{"compound": "rock-salt YN", "space_group": "Fm-3m", "lab value": "formation enthalpy -1.56 eV/atom (298 K)", "method": "B3LYP", "formation enthalpy [eV/atom]": -1.89}